DFT results

| compound | space group | system | functional | remark | result | experiment |
|---|---|---|---|---|---|---|
| Cu2Pt3La | P6/mmm, hexagonal | - | LDA | doubtful: it includes the strain energy of another functional's geometry | formation energy per atom -0.64 eV/atom | - |
| Sn5SSe3Te | R3m, rhombohedral | ε_[0001] = -1.5%, uniaxial | PBEsol | without LO-TO splitting | ω_max(Γ) 200 cm⁻¹ | - |
| TaAg2 | Cmcm | - | HSE06 | doubtful: it includes the strain energy of another functional's geometry | formation energy per atom 0.48 eV/atom | - |
| Ir2TaHf | Pm, monoclinic | - | PBEsol | - | density of states within about 0.2 eV of the Fermi energy 0.596 states/eV per atom; average Fermi velocity 3.950 10⁵ m/s; G_VRH 52.38 GPa; Young's modulus (Voigt–Reuss–Hill average) 145.8 GPa; intraband plasma frequency ωp (isotropic average) 4.286 eV; ⟨ρλ⟩ (orientational average) 13.14 10⁻¹⁶ Ω m² | - |
| AlInScN3 | P3m1, trigonal | ε_[1-100] = -1.5%, uniaxial | PBEsol | without LO-TO splitting | ω_max(Γ) 670 cm⁻¹ | - |
| ZnSiO3 | R3c, rhombohedral | - | GW (G₀W₀@r²SCAN) | - | computed energy gap 6.40 eV | - |
| SnGeHfO6 | P312 | - | MACE-MPA-0+D3(BJ) (machine-learned potential) | - | lowest zone-centre optic mode frequency (negative when imaginary) 88.04 cm⁻¹ | - |
| SrCsH2F | P4/mmm, tetragonal | - | r²SCAN+D3(BJ)-ATM | - | static k value 13.9 | - |
| CdCa2NSb | P4/mmm, tetragonal | at the lattice parameters of Ca2ZnNSb | WC | - | density of states within about 0.2 eV of the Fermi energy 0.067 states/eV per atom | - |
| Cu2O | Pn-3m, cubic | - | PBEsol | without LO-TO splitting | ω_max(Γ) 654 cm⁻¹ | highest zone-centre phonon 79 meV (Γ4- (Γ15-) mode) |
| PdNbTiHf | P4mm, tetragonal | - | RPA@r²SCAN | - | formation energy per atom -0.33 eV/atom | - |
| Cu2CaSi2N | I4/mmm, tetragonal | - | r²SCAN | - | crystallographic density Dx 4.478 g cm⁻³; avg. NN distance rNN 2.080 Å; a-axis lattice constant 3.799 Å; cell parameter along the c axis 12.20 Å; average nearest-neighbor distance at the 4-coordinate Cu site 2.320 Å | - |
| Al2BP3 | P3m1, trigonal | +3% [0001] uniaxial strain, lateral dimensions fixed | GW (G₀W₀@HSE06) | - | computed minimum direct band gap 2.465 eV | - |
| Zn3SrO4 | Pm-3m, cubic | - | PBEsol | - | density of states within about 0.2 eV of the Fermi energy 0.181 states/eV per atom; G_VRH 70.00 GPa; Young's modulus (Voigt–Reuss–Hill average) 180.3 GPa; elastic constant C11 237.6 GPa; elastic constant C12 93.40 GPa; elastic constant C44 68.63 GPa | - |
| Ba2Sb2S5 | P2_1/c, monoclinic | - | r²SCAN+D3(BJ) | doubtful: it includes the strain energy of another functional's geometry | formation energy per atom -1.39 eV/atom | - |
| KB2SbO6 | R-3, rhombohedral | - | TASK | - | computed minimum direct band gap 5.662 eV | - |
| Pt2RuNb | P4/mmm, tetragonal | - | LDA | - | formation energy per atom -0.57 eV/atom | - |
| AgPt2Sc | I4/mmm, tetragonal | - | PET-MAD-S 1.6 (machine-learned potential) | - | lowest zone-centre optic mode frequency (negative when imaginary) 106.5 cm⁻¹ | - |
| W3Ge4Si2 | C222 | - | AM05 | - | density of states within about 0.2 eV of the Fermi energy 0.200 states/eV per atom | - |
| NiCu2W | Pmmm, orthorhombic | - | PET-OMat-S (machine-learned potential) | - | B0 192 GPa | - |
| Ga2Cu2MgS5 | Cm, monoclinic | - | PBEsol | - | formation energy per atom -0.76 eV/atom | - |
| PbMgCs2SeS3 | Cm, monoclinic | - | HSE06 | - | volume 32.0 Å³ per atom | - |
| TaHf2ZrN4 | P2/m, monoclinic | - | PBEsol | - | lowest zone-centre optic mode frequency (negative when imaginary) 105.5 cm⁻¹ | - |
| Mg2GeSiSb4 | I-4, tetragonal | - | r²SCAN | doubtful | static k value 13.5 | - |
| Hg3CdO4 | Pm, monoclinic | - | r²SCAN+D3(BJ) | - | formation energy per atom -0.60 eV/atom | - |
| Br | Fmmm, orthorhombic | at 2 gigapascals | r²SCAN+D3(BJ) | - | computed energy gap 0.00 eV | - |
| Cu2CsCl2I | P2_1/m, monoclinic | - | r²SCAN | - | static k value 6.3 | - |
| Ag2GaAl2 | P-3m1 | - | PBEsol | - | density of states within about 0.2 eV of the Fermi energy 0.356 states/eV per atom; intraband plasma frequency ωp (isotropic average) 6.826 eV; intraband plasma frequency ωp (E ∥ ab) 7.146 eV; Drude ħω_p (c-axis component) 6.137 eV; ⟨ρλ⟩ (orientational average) 10.87 10⁻¹⁶ Ω m²; in-plane ρ0 × λ (⊥ c) 10.14 10⁻¹⁶ Ω m² | - |
| Ge7S5Se2 | R-3m, rhombohedral | - | r²SCAN | - | lowest zone-centre optic mode frequency (negative when imaginary) -143.3 cm⁻¹ | - |
| PtSnTiS6 | R3, rhombohedral | +2.4% equibiaxial strain in (0001), other strain components zero | SevenNet-0+D3(BJ) (machine-learned potential) | doubtful: it relaxed to a cell whose proportions differ from the given one's by over 8% | ΔE vs. the undeformed cell 9.214 meV atom⁻¹; average in-plane normal stress (+ tensile, − compressive) 3.033 GPa | - |
| BaPdAgGa | R3m | - | r²SCAN | - | crystallographic density Dx 6.976 g cm⁻³; avg. NN distance rNN 2.815 Å; a-axis lattice constant 4.524 Å; cell parameter along the c axis 16.98 Å; average nearest-neighbor distance at the 6-coordinate Ag site 2.752 Å | - |
| PtLaSi | I4_1md, tetragonal | - | r²SCAN+rVV10 | - | density of states within about 0.2 eV of the Fermi energy 0.604 states/eV per atom | - |